First-principles data

r2SCAN+rVV10 run on a free-standing (101) film of 8 cation layers cut from polar orthorhombic (Pca21) Hf0.5Zr0.5O2, polar axis c, Hf and Zr in alternate planes, with 1 × (OH⁻ added on the positive face and H⁺ added on the negative face) per 37 Å² cell (remark: not checked against measurements) finished: mean cation–O bond length for 2-coordinate O on the negatively polarized surface = 1.98 Å, mean atoms-in-molecules (AIM) charge per O atom bonded to 2 cations at the negative (P−) polar face = -1.24 e, mean cation–O bond length for 3-coordinate O on the negatively polarized surface = 2.15 Å, mean atoms-in-molecules (AIM) charge per O atom bonded to 3 cations at the negative (P−) polar face = -1.32 e, average M–(μ_2-OH) bond length at the P− surface = 2.23 Å, average Bader charge q_B of OH bridging 2 cations on the negatively polarised face = -0.71 e